[MS-PBEl] SnSi5C3Ge3 (space group Pmm2, No. 25), arsenic incorporated on the carbon sublattice (site 1 of 3), 1 of 12 replaced: near-Fermi-level density of states (DOS, window half-width ≈ 0.4 eV) = 0.085 states/eV per atom
[MACE-MPA-0 (machine-learned potential)] Ti3Rh2Pd (space group P4/mmm): elastic modulus C44 = 50.67 GPa, νH = 0.382, speed of sound (longitudinal, polycrystalline) = 5.245 km s⁻¹, transverse elastic wave velocity in the polycrystal = 2.288 km s⁻¹, Debye temperature ΘD from the average sound velocity = 310.5 K
[DFT-PBEsol] CdHgZn3Se5 (space group Imm2), (100) surface, 8.2 Å film: nearest-neighbor distance averaged over all atoms = 2.444 angstrom, film thickness (nucleus to nucleus) = 6.976 angstrom, minimum interatomic distance = 2.390 angstrom
[DFT-r2SCAN] TaScBa2O6 (space group P4/mmm, No. 123), neutral scandium-on-tantalum antisite defect, 40-atom simulation cell: net spin magnetic moment per cell = 2 Bohr magnetons, largest atomic spin magnetic moment = 0.200 Bohr magnetons
[DFT-HSE06] GeCSi6 (space group Cmm2, No. 35) (remark: doubtful: it includes the strain energy of another functional's geometry): ΔH_mix relative to GeSi3 (Cmme) and CSi3 (Cmme) = -98.36 meV/atom
[GAM] Sb6S2Se2Te5 (space group C2/m, No. 12), sheet, 2-layer slab: E_vac − E_CBM = 4.26 eV
[DFT-HSE06] ScCd3InO6 (space group R3m), Na substituting for Cd (site 2 of 3), 1 in 12 (remark: doubtful: a missing or small moment may come from starting with too little spin, or none): theoretical maximum gap around the Fermi energy = 1.962 eV, theoretical occupied-unoccupied gap = 0.000 eV, net spin magnetic moment per cell = 0.000 Bohr magnetons, largest atomic spin magnetic moment = 0.036 Bohr magnetons
[DFT-PBEsol] MnKRb2F6 (space group I4/m, No. 87), neutral fluorine vacancy (6-fold site), 30-atom simulation cell: theoretical maximum gap around the Fermi energy = 0.896 eV, theoretical occupied-unoccupied gap = 0.000 eV
[DFT-r2SCAN] BaSrZnSeO6 (space group F-43m): CBM effective mass = 0.18 m₀
[rev-vdW-DF2] BiSbSe2Te (space group R3m): volume per atom = 29.8 Å³/atom
[WC] Ga4Cu3Sr2Ge (space group P-4m2, No. 115), aluminum incorporated on the germanium sublattice, 1 of 4 replaced: near-Fermi-level density of states (DOS, window half-width ≈ 0.4 eV) = 0.392 states/eV per atom
[DFT-PBEsol] Pd4Ru4Sb3As (space group P-43m, No. 215): theoretical band gap Eg = 0.00 eV